Calculated properties

Q: What does HSE give for monoclinic Li2Ni2PtO6 (C2/m, no. 12)?
A: The largest unsigned sphere-projected magnetic moment among nickel sites is 0.91 μ_B and the largest unsigned sphere-projected magnetic moment among oxygen sites is 0.10 μ_B.